Calculated properties

pristine molybdenum (110) substrate, surface Mo atom (bonded to 10 Mo, and to Hf of the adsorbate; level with the adsorbate-free surface's top heavy atom; one of 2 alike) beside intact adsorbed HfCp(NMe2)3, adsorbate coverage of 0.89 per nm² by r²SCAN on r²SCAN+rVV10 geometries (remark: partly dissociated, with a bond stretched by over 18%) -> net Bader charge of the molybdenum atom in the ground state -0.21 e, Bader charge of Mo with the core hole (hole charge included) -0.66 e